Simulation summary

At the rMS-RPBEl level, CsKSe [R-3m] (remark: doubtful) shows a hole mass (harmonic mean over directions) of 4.346 m_e.
At the PBEsol level, MgAlInSe$_{4}$ [Imma] (remark: doubtful) shows a hole mass (harmonic mean over directions) of 0.677 m_e.
According to rVV10, Be2TeS [P2/m] has a hole mass (harmonic mean over directions) of 0.391 m_e, a shear modulus (Hill average) of 19.11 GPa, a Young's modulus (Hill average) of 48.35 GPa, a highest zone-centre vibration of the computed cell of 577.1 cm⁻¹, an energy of mixing from BeTe and BeS in the R-3m structure of 38.94 meV/atom and a Poisson's ratio (Hill average) of 0.265.
At the PBEsol level, CsMg4SbBi2 [P4/mmm] shows a hole mass (harmonic mean over directions) of 0.263 m_e, a shear modulus (Hill average) of 14.95 GPa, a Young's modulus (Hill average) of 36.75 GPa, an elastic constant C11 of 57.82 GPa and an elastic constant C12 of 9.90 GPa.
At the LDA level, LiInO$_{2}$ [I-42d] shows a hole mass (harmonic mean over directions) of 0.822 m_e.
According to rVV10, Hg4Br5ClI2 [Fmm2] has a hole mass (harmonic mean over directions) of 0.508 m_e and a highest zone-centre vibration of the computed cell of 212.3 cm⁻¹.
According to r2SCAN, Mg$_{2}$CdZnTe$_{4}$ [Pmm2] has a hole mass (harmonic mean over directions) of 0.338 m_e, a highest zone-centre vibration of the computed cell of 264.2 cm⁻¹ and an energy of mixing from Cd3ZnTe4 and Mg3ZnTe4 in the Pmm2 structure of 1.669 meV/atom.
According to optB86b-vdW, SnPt$_{2}$S$_{2}$Se$_{4}$ [C2] has a hole mass (harmonic mean over directions) of 0.669 m_e.
According to rMGGAC, YSeF [P63mc] has a hole mass (harmonic mean over directions) of 1.790 m_e.
At the rVV10 level, NiSc$_{2}$S$_{4}$ [C2/m] (remark: not the ground state) shows a hole mass (harmonic mean over directions) of 0.955 m_e, a shear modulus (Hill average) of 25.35 GPa, a Young's modulus (Hill average) of 64.83 GPa, a highest zone-centre vibration of the computed cell of 350.5 cm⁻¹, a largest spin moment on one atom of 1.287 μB and a Poisson's ratio (Hill average) of 0.279.
According to BLYP+D3, Mg$_{6}$GeO$_{8}$ [Fm-3m] has a hole mass (harmonic mean over directions) of 1.143 m_e.
At the r2SCAN level, Rb$_{4}$AgH$_{5}$ [R-3m] shows a hole mass (harmonic mean over directions) of 1.210 m_e.
At the r²SCAN+SOC level, Rb$_{2}$BaSn$_{2}$Te$_{4}$ [C2/m] (remark: doubtful) shows a hole mass (harmonic mean over directions) of 0.843 m_e.
According to mTASK, InGa$_{2}$AlSb$_{4}$ [I-4] has a hole mass (harmonic mean over directions) of 0.119 m_e.
At the mBEEF level, Cs$_{2}$KInI$_{4}$ [P2/m] (remark: doubtful) shows a hole mass (harmonic mean over directions) of 1.551 m_e.
According to PBEsol, KBiSTe [R3m] (remark: doubtful) has a hole mass (harmonic mean over directions) of 0.340 m_e.
According to PBEsol, Cu$_{2}$ZnCl$_{4}$ [I-42m] has a hole mass (harmonic mean over directions) of 1.496 m_e, a shear modulus (Hill average) of 10.48 GPa, a Young's modulus (Hill average) of 27.49 GPa, an elastic constant C11 of 31.21 GPa and an elastic constant C12 of 18.47 GPa.
At the TASK level, RbAsCl3F [P1] (remark: doubtful) shows a hole mass (harmonic mean over directions) of 3.235 m_e.
According to BEEF-vdW, LuMoO$_{4}$I [C2/m] (remark: doubtful) has a hole mass (harmonic mean over directions) of 0.864 m_e.
According to r²SCAN+D4, TlLiCa$_{3}$O$_{4}$ [Cm] has a hole mass (harmonic mean over directions) of 1.691 m_e.
According to r2SCAN, Ga$_{5}$AsSb$_{4}$ [I-4m2] has a hole mass (harmonic mean over directions) of 0.058 m_e.
According to PBEsol, InAl7As5P3 [R3m] has a hole mass (harmonic mean over directions) of 0.285 m_e.
At the r2SCAN level, GaB$_{4}$As$_{4}$Sb [Imm2] shows a hole mass (harmonic mean over directions) of 0.217 m_e.
According to PBEsol, YAuO$_{2}$ [R-3m] has a hole mass (harmonic mean over directions) of 0.524 m_e, a shear modulus (Hill average) of 28.44 GPa, a Young's modulus (Hill average) of 79.35 GPa, an elastic constant C11 of 176.6 GPa and an elastic constant C12 of 68.47 GPa.